First-principles data

At the r2SCAN meta-GGA level, CoNi6Si7 (P4/mmm, no. 123) (-1.5% (100) biaxial strain) shows a density of states within about 0.4 eV of the Fermi level of 0.328 states/eV per atom and a mean in-plane stress, positive in tension of -0.366 GPa.